When tetragonal Si$_{3}$Ge$_{2}$Sn [I$\bar{4}$m2, #119] (uniaxial strain ∥ [001]: -1.2%) is calculated with B3LYP, the theoretical direct band gap is 1.313 eV.
When rhombohedral Al$_{5}$PSb$_{4}$ [R3m, #160] is calculated with HSE03, the theoretical direct band gap is 0.758 eV.
When trigonal InSnO$_{3}$ [P$\bar{3}$1m, #162] is calculated with HSE06+D3(BJ), the theoretical direct band gap is 2.673 eV, the hole conductivity effective mass (directional harmonic mean) is 0.751 m_0, the Voigt–Reuss–Hill shear modulus is 31.55 GPa, the Hill-averaged Young's modulus is 85.73 GPa, the C11 is 184.6 GPa and the C12 is 77.74 GPa.
When CuAgIn2Se2Te2 [P1] is calculated with TPSSh, the theoretical direct band gap is 0.619 eV.
When tetragonal Cu$_{4}$ZrS$_{4}$ [I$\bar{4}$2m, #121] (-0.8% (110) biaxial strain) is calculated with HSE06 hybrid DFT, the theoretical direct band gap is 2.914 eV.
When 1T-TiS$_{2}$ [P$\bar{3}$m1, #164] ([11$\bar{2}$0]–[1$\bar{1}$00] shear strain: +1.12%) is calculated with HISS, the theoretical direct band gap is 1.485 eV.
When RbK3Zn2As2H2 [Pm, #6] (ε_[001] = -3.6%, uniaxial) is calculated with GW (G0W0 from PBEsol), the theoretical direct band gap is 2.744 eV.
We ran HSE12s+SOC on stannite Cu$_{2}$HgGeS$_{4}$ [I$\bar{4}$2m, #121] ([001]–[110] shear strain: +1.12%) and found that its theoretical direct band gap is 1.452 eV, its strain energy per atom is 0.319 meV atom⁻¹ and its stress in shear is 0.453 GPa. In experiments on unstrained Cu2HgGeS4 (high-temperature orthorhombic, Pmn21), the band gap is 1.6 eV.
When cubic TiMnRhGe [F$\bar{4}$3m, #216] (-1.6% (001) biaxial strain) is calculated with r2SCAN meta-GGA, the theoretical direct band gap is 0.440 eV.
When orthorhombic Ca$_{2}$PdO$_{4}$ [Cmmm, #65] is calculated with HSE12s, the theoretical direct band gap is 3.564 eV.
We ran DD-RSH-CAM+SOC on monoclinic Ag$_{2}$VPO$_{6}$ [C2/m, #12] (P = 2 GPa) and found that its theoretical direct band gap is 4.670 eV.
We ran HSE12 on rhombohedral SrPbF$_{4}$ [R$\bar{3}$m, #166] (using the SrCaF$_{4}$ cell parameters) and found that its theoretical direct band gap is 6.599 eV.
We ran B3PW91 on tetragonal Ga$_{4}$AsP$_{3}$ [I$\bar{4}$2m, #121] and found that its theoretical direct band gap is 2.547 eV.
We ran LDA+SOC on Ba2SeTe [P4/mmm] and found that its theoretical direct band gap is 1.380 eV.
We ran HSE06 hybrid DFT on rhombohedral ScAlN$_{2}$ [R$\bar{3}$m, #166] (P = 12 GPa) and found that its theoretical direct band gap is 3.802 eV.
When hexagonal WSi$_{2}$ (uniaxial strain ∥ [11$\bar{2}$0]: +0.8%) is calculated with HSE06 hybrid DFT, the theoretical direct band gap is 1.076 eV.
When tetragonal Al$_{3}$NP$_{2}$ [P$\bar{4}$m2, #115] (uniaxial ε_[001] = +3%, ε$_{⊥}$ = 0) is calculated with r2SCANh, the theoretical direct band gap is 1.129 eV, the strain energy per atom is 6.651 meV atom⁻¹ and the tension-positive uniaxial stress is 4.478 GPa.
When monoclinic SbNO [Cc, #9] (+0.5% (001) biaxial strain) is calculated with HSE06 hybrid DFT, the theoretical direct band gap is 3.108 eV, the strain energy per atom is 0.120 meV atom⁻¹ and the avg. in-plane stress (+ = tension) is 0.197 GPa.
When tetragonal BeAl$_{2}$Te$_{4}$ [I$\bar{4}$, #82] is calculated with DD-RSH-CAM, the theoretical direct band gap is 2.712 eV.
We ran CAM-B3LYP on RbMgP [P4/nmm] and found that its theoretical direct band gap is 4.977 eV.
We ran HSE06 hybrid DFT on SrLuAgSe3 [Cmcm] (on the lattice of SrLaAgSe3) and found that its theoretical direct band gap is 2.439 eV.
When monoclinic ScBiO$_{3}$ [Cc, #9] (+3% (001) biaxial strain) is calculated with HSE06 hybrid DFT, the theoretical direct band gap is 4.283 eV, the strain energy per atom is 12.16 meV atom⁻¹ and the avg. in-plane stress (+ = tension) is 4.526 GPa.
We ran HSE06 hybrid DFT on Y2VBiO8 [I-4m2] and found that its theoretical direct band gap is 3.346 eV.
We ran DFT-LDA on rhombohedral AlRhF$_{6}$ [R$\bar{3}$, #148] (uniaxial strain ∥ [1$\bar{1}$00]: +1.5%) and found that its theoretical direct band gap is 1.651 eV.
We ran evGW@r2SCAN on Na4BaP2 [R-3m] and found that its theoretical direct band gap is 1.811 eV.
When rhombohedral Ag$_{2}$MgHgF$_{6}$ [R3, #146] (using the Na$_{2}$MgHgF$_{6}$ cell parameters) is calculated with r2SCAN meta-GGA, the theoretical direct band gap is 1.668 eV.
We ran HSE06+D3(BJ) on Hf2Zr2S3Se5 [P3m1] and found that its theoretical direct band gap is 1.638 eV and its hole conductivity effective mass (directional harmonic mean) is 0.274 m_0.
We ran HISS on hexagonal SrAuP [P6$_{3}$/mmc, #194] and found that its theoretical direct band gap is 0.164 eV.
When K2Ag2ThS4 [C2/m] (+1.6% uniaxial strain along [100]) is calculated with optB88-vdW, the theoretical direct band gap is 1.480 eV.
We ran DFT-LDA on BaSr3Mg2As4 [Cm] and found that its theoretical direct band gap is 0.854 eV.
When rhombohedral ZnInAsS [R3m, #160] is calculated with r2SCAN meta-GGA, the theoretical direct band gap is 0.505 eV.
When cubic Na$_{4}$Ta$_{3}$NbO$_{12}$ [Im$\bar{3}$m, #229] is calculated with HISS, the theoretical direct band gap is 4.270 eV.